Computed values

Q: What does rev-vdW-DF2 give for β-SiC?
A: The energy above this structure for a polymorph in space group R3m is 0.000 eV atom⁻¹ and the energy above this structure for a polymorph in space group P63mc is 0.000 eV atom⁻¹.